DFT results

- α-cristobalite SiO2(101) with 4.9 single silanols per nm², band of the O-H stretch of weakly hydrogen-bonded OH bonded to Si (2 modes per cell) at the reacting site after the step O-MoCl4* + SiH4 → O-MoHCl3* + SiH3Cl (earlier: MoCl5 binds at O-H and loses Cl as HCl), 1.6 nm² cell: r2SCAN+rVV10 (remark: not checked against measurements; noisy force constants; the product may have lower forms) out-of-plane IR intensity per cell 180 km/mol